DFT results

Compound	Case	Functional	Remark	Indium-115 quadrupolar coupling C_Q [MHz]
a-InGaZnO4 (low density, 4.75 g/cc)	In atom (bonded to 5 O and 1 H; to 6 O without the defect; 1.96 Å from the defect) at an O vacancy holding one H (charge -1; as H on metal; the missing O was bonded to 3 In; nearest metals In at 2.0 Å, In at 2.2 Å, In at 2.3 Å, Ga at 3.2 Å and Zn at 3.6 Å)	HSE06 on r²SCAN geometries	such values missed their lab check, which had only other elements; a learned potential made the glass; it may ionize in a larger cell; metals trap two of the electrons, and in HSE06 such forms are almost never as stable as charge +1; the sign means little, as η is near 1	-234